- Cd3Ta6O11 in P-3m1: r2SCAN+rVV10 maximum acousto-optic figure of merit M_2 for longitudinal waves 586.13 10⁻¹⁵ s³/kg, maximum Brillouin figure of merit n⁷p²/(ρv) 12381 10⁻⁹ m² s/kg, dn_avg/dP -24.46 10⁻³ per GPa, max. stress optical coefficient (SOC) 29.75 per TPa
- HfCoGe2 in No. 129: r²SCAN net spin moment 0.00 μB per atom
- CaPt4Si2 in No. 136: PBEsol line resistivity at 8 nm linewidth and 300 K (square cross-section, spin-orbit effects included) 28.5 uOhm cm
- ordered Sr0.25Ca0.75O in No. 65, carriers: electrons: PBEsol, with the gap widened to HSE06's optical dielectric constant ε_∞ with the gap opened to match HSE06 3.4, static dielectric constant ε_0 with a scissor correction to the HSE06 gap 19.6